Computed values

hybrid DFT (HSE06) predicts that the (001) surface of Ti2GeO6 (space group C2/c) (10.1 Å film) has a CBM depth below vacuum of 4.04 eV. DFT (PBEsol) gives a trigonal Mn<sub>4</sub>NbW(10-10) slab (space group P-3m1, no. 164) (12.2 Å thick layer) (remark: doubtful: the cells may be in different spin or electronic states, so their differences needn't come from the stated change) a D(E) averaged from about 0.2 eV below to about 0.2 eV above E$_{F}$ of 1.457 states/eV per atom. DFT (PBEsol) gives orthorhombic ordered Cd$_{0.5}$Hg$_{0.5}$Te(001) surface (space group #62) (12.1 Å film) a γ$_{surf}$ of 0.28 J m-2. DFT (PBEsol) gives a neutral Si vacancy ($\mathrm{V_{Si}}$) (next to 4 Ge) in trigonal Ge$_{10}$Si$_{3}$C$_{3}$ (space group #156) (48-atom cell) (remark: doubtful: a label or description may not fit the structure that was computed) a D(E) averaged from about 0.4 eV below to about 0.4 eV above E$_{F}$ of 0.194 states/eV per atom. vdW-DF3-opt1 predicts that the (001) surface of Rh5CuAl6 (space group Immm) (12.8 Å film) has a work function of 4.92 eV. DFT (PBEsol) predicts that the (110) surface of La2NSeF (space group C2/m) (15.1 Å film) has an ionization potential (IP) of 4.38 eV. hybrid DFT (HSE06) predicts that K substituting for Cs in CsLiCdTe2 (space group I-4m2) (1 in 9) has an a of 4.656 Å, a c-axis lattice parameter of 15.82 Å, an average of the 8 shortest interatomic distances from the doping site of 3.993 Å and a volumetric strain based on volume per atom of -0.819 %. hybrid DFT (HSE06) gives Ge replacing Ga ($\mathrm{Ge_{Ga}}$) in tetragonal Pt$_{2}$AgGa (space group #123) (1 in 8) a substitution energy of 0.94 eV. HISS gives tetragonal SnGe$_{2}$(001) surface (space group #141) (13.5 Å film, hydrogen-capped) (remark: doubtful: this k-mesh is coarse for a metal) a CBM depth below vacuum of 3.83 eV. HISS gives F replacing N ($\mathrm{F_{N}}$) in B1 CrN (1 in 16) (remark: not the ground state) a D(E) averaged from about 0.4 eV below to about 0.4 eV above E$_{F}$ of 0.110 states/eV per atom, a near-E$_{F}$ spin polarization of 36.98 %, a total spin magnetic moment of the cell of 49.07 μB and a maximum local spin moment of 2.783 μB. DFT (PBEsol) gives Ga replacing Al ($\mathrm{Ga_{Al}}$) in rhombohedral BaMgPdAl (space group #160) (1 in 8) a substitution energy of -0.26 eV. HISS predicts that a film, in (11$\bar{2}$0) orientation, of ordered In$_{0.5}$Ga$_{0.5}$P$_{0.75}$As$_{0.25}$ (about 10 Å thick (on the ordered crystal's own axes), with Sb for the outermost As) has a CBM depth below vacuum of 3.53 eV.